Calculations on rhombohedral CaCu<sub>2</sub>Si (R-3m) with GGA-PBEsol yield an electronic DOS in a window of about ±0.2 eV centered on the Fermi energy of 0.341 states/eV per atom, an average Fermi velocity of 6.871 10⁵ m/s, a modulus of rigidity (Hill average) of 39.14 GPa, an E<sub>VRH</sub> of 99.62 GPa, a C<sub>11</sub> of 197.6 GPa and a C<sub>12</sub> of 57.34 GPa.